bare TiO2 anatase (101) surface, F atom (bonded to H, and to Ti of the surface; donating an H bond to O) of intact adsorbed HF, surface coverage 0.86 nm⁻²
functional: PBEsol ΔSCF on r²SCAN+rVV10 geometries
remark: its lab check passed, but had no case like this
EB(F 1s) (adsorbate-free surface E_vac = 0, calibrated to one experimental line): 692.36 eV

AlN(0001) with 3/4 ML of F (1 ML = one per top-layer Al atom), surface F atom (bonded to Al; 0.1 Å below the adsorbate-free surface's top heavy atom; F-Al 1.67 Å; one of 3 alike) beside intact adsorbed SiMe3Cl, surface coverage 1.00 nm⁻²
functional: PBEsol ΔSCF on r²SCAN+rVV10 geometries
remark: its lab check passed, but had no case like this; the slab has an unscreened polarization field; the slab's own field lowers the top's lines by roughly 0.55 eV against the substrate's; at best metastable, as a reacted form is lower; a bond of the surface opens
EB(F 1s) (adsorbate-free surface E_vac = 0, calibrated to one experimental line): 690.45 eV

hydroxylated wurtzite ZnO(0001) surface with 5.6 OH per nm² in bridge sites, F atom (in ClF2; bonded to Cl; accepting an H bond from O) of reacted ClF3 (split into ClF2 (on O and Zn) and F (on Zn)), surface coverage 0.92 nm⁻²
functional: HSE06 ΔSCF on r²SCAN+rVV10 geometries
remark: its lab check passed, but had no case like this; the slab has an unscreened polarization field; the slab's own field lowers the top's lines by roughly 0.2 eV against the substrate's; other products may be lower; less sure, as electrons probably drifted into a level that the hole pulls down
EB(F 1s) (adsorbate-free surface E_vac = 0, calibrated to one experimental line): 688.07 eV

bare monoclinic HfO2(001), F atom (bonded to Xe, and to Hf of the surface) of intact adsorbed XeF2, coverage 0.95 per nm²
functional: PBEsol ΔSCF on r²SCAN+rVV10 geometries
remark: its lab check passed, but had no case like this; the surface is metastable, as it has a lower form; at best metastable, as a reacted form is lower; less sure, as electrons probably drifted into a level that the hole pulls down
EB(F 1s) (adsorbate-free surface E_vac = 0, calibrated to one experimental line): 691.09 eV

clean monoclinic ZrO2(-111) surface, F atom (bonded to Si; F-Si 1.58 Å) of intact adsorbed SiF4, surface coverage 0.75 nm⁻²
functional: PBEsol ΔSCF on r²SCAN+rVV10 geometries
remark: its lab check passed, but had no case like this; at best metastable, as a reacted form is lower
EB(F 1s) (adsorbate-free surface E_vac = 0, calibrated to one experimental line): 691.36 eV

Si(111), with one H on each top Si atom, F atom (bonded to Ta; F-Ta 1.88 Å; one of 4 alike) of intact adsorbed TaF5, coverage 0.87 per nm²
functional: r²SCAN ΔSCF on r²SCAN+rVV10 geometries
remark: its lab check passed, but had no case like this
EB(F 1s) (adsorbate-free surface E_vac = 0, calibrated to one experimental line): 690.52 eV

clean (111) facet of bixbyite-structured In2O3, F atom (in F5W; bonded to W, and to In of the surface; one of 2 alike) of reacted WF6 (split into F5W (on In and O) and F (on In)), surface coverage 0.56 nm⁻²
functional: PBEsol ΔSCF on r²SCAN+rVV10 geometries
remark: its lab check passed, but had no case like this; other products may be lower
EB(F 1s) (adsorbate-free surface E_vac = 0, calibrated to one experimental line): 691.12 eV

GaN(10-10), with one F on each top Ga and one H on each top N, surface F atom (bonded to Ga, and to Hf of the adsorbate; level with the adsorbate-free surface's top heavy atom) beside reacted HfCl4 (turned into Cl4FHf (with F from the slab, on F and Ga)), surface coverage 1.01 nm⁻²
functional: r²SCAN ΔSCF on r²SCAN+rVV10 geometries
remark: its lab check passed, but had no case like this; other products may be lower
EB(F 1s) (adsorbate-free surface E_vac = 0, calibrated to one experimental line): 691.71 eV

clean amorphous Al2O3 surface, F atom (in CF; bonded to C) of reacted CF2 (split into CF (on Al and O) and F (on Al)), surface coverage 0.90 nm⁻²
functional: r²SCAN ΔSCF on r²SCAN+rVV10 geometries
remark: its lab check passed, but had no case like this; one small patch, and a learned potential made the glass; other products may be lower
EB(F 1s) (adsorbate-free surface E_vac = 0, calibrated to one experimental line): 693.29 eV

pristine (0001) facet of β-phase Si3N4, F atom (bonded to Si of the surface; one of 2 alike) of reacted F2 (split into 2 × F (on Si)), surface coverage 0.67 nm⁻²
functional: r²SCAN ΔSCF on r²SCAN+rVV10 geometries
remark: its lab check passed, but had no case like this; the surface is metastable, as it has a lower form; other products may be lower
EB(F 1s) (adsorbate-free surface E_vac = 0, calibrated to one experimental line): 691.13 eV

bare MgO(100), F atom (bonded to C; F-C 1.32 Å; one of 2 alike) of intact adsorbed hexafluoroacetylacetone (enol), coverage 0.71 per nm²
functional: r²SCAN ΔSCF on r²SCAN+rVV10 geometries
remark: its lab check passed, but had no case like this; at best metastable, as a reacted form is lower; a bond of the surface opens
EB(F 1s) (adsorbate-free surface E_vac = 0, calibrated to one experimental line): 693.08 eV

Si0.5Ge0.5(100)-(2×1), with one Cl on each dimer atom, F atom (bonded to Si and Ge of the surface) of reacted XeF2 (split into Xe (with no bond to the surface), F (on Ge and Si) and F (on Si)), coverage 0.82 per nm²
functional: HSE06 ΔSCF on r²SCAN+rVV10 geometries
remark: its lab check passed, but had no case like this; one random arrangement of the alloy; other products may be lower
EB(F 1s) (adsorbate-free surface E_vac = 0, calibrated to one experimental line): 691.85 eV